1. c-boron nitride, point defect Cr_B, charge +1, spin 1, about Td symmetry, nucleus: N with 3 B at 1.56 Å and 1 Cr at 1.77 Å, 1.77 Å from the atom with the most spin, mean of 4 alike: r2SCAN on HSE06 geometries (remark: in a test radical the isotropic part was over 25% off the all-electron value) isotropic hyperfine parameter A_iso of ¹⁴N -3.39 MHz, nitrogen-14 anisotropic hyperfine parameter (A∥ − a)/2 -0.89 MHz
2. beta-trisilicon tetranitride, Si_N-Mg_Si pair, charge -2, spin 1/2, on the N site with 3 Si at a mean 1.74 Å, about Cs symmetry, nucleus: N with 2 Si at 1.64 to 1.65 Å and 1 Mg at 1.89 Å, 3.68 Å from the atom with the most spin: PBEsol on HSE06 geometries isotropic hyperfine parameter A_iso of ¹⁴N 4.42 MHz, nitrogen-14 anisotropic hyperfine parameter (A∥ − a)/2 0.72 MHz, quadrupolar coupling constant C_Q for nitrogen-14 1.54 MHz, integrated spin magnetization in the atom's Voronoi volume 0.018 electrons
3. wurtzite GaN (P63mc), Li on Ga's site next to S on N's site, charge 0, spin 1/2, about Cs symmetry, nucleus: N with 4 Ga at 1.94 to 1.96 Å, 3.0 Å from the atom with the most spin, mean of 2 alike: PBEsol on HSE06 geometries isotropic hyperfine parameter A_iso of ¹⁴N 2.35 MHz, nitrogen-14 anisotropic hyperfine parameter (A∥ − a)/2 2.64 MHz, quadrupolar coupling constant C_Q for nitrogen-14 0.18 MHz, integrated spin magnetization in the atom's Voronoi volume 0.050 electrons
4. wurtzite aluminium nitride (P63mc, hexagonal), Zn_Al-Y_Al pair, charge +1, spin 1, about C1 symmetry, nucleus: N with 2 Al at 1.87 to 1.93 Å, 1 Zn at 1.96 Å and 1 Y at 2.18 Å, with the most spin: DD-PBE0 on HSE06 geometries isotropic hyperfine parameter A_iso of ¹⁴N 11.9 MHz, nitrogen-14 anisotropic hyperfine parameter (A∥ − a)/2 14.6 MHz, quadrupolar coupling constant C_Q for nitrogen-14 4.23 MHz, integrated spin magnetization in the atom's Voronoi volume 0.641 electrons